Simulation summary

At the DFT-LDA level, beta-InSe (P63/mmc) (-1% uniaxial strain along [11-20]) shows a lowest Γ-point phonon frequency excluding acoustic modes (imaginary reported as negative) of 14.67 cm^-1.
According to r²SCAN, Hg₂Zn₃SSe₄ (R3m, rhombohedral) (+2.4% biaxial strain in the (11-20) plane) has a lowest Γ-point phonon frequency excluding acoustic modes (imaginary reported as negative) of 19.00 cm^-1.
According to GGA-PBEsol, SrRu2O6 (P-31m) (-0.8% biaxial strain in the (10-10) plane) has a lowest Γ-point phonon frequency excluding acoustic modes (imaginary reported as negative) of 102.8 cm^-1.
According to HSE, YTaAs (I4/mmm) (+1.5% biaxial strain in the (001) plane) has a lowest Γ-point phonon frequency excluding acoustic modes (imaginary reported as negative) of 120.0 cm^-1.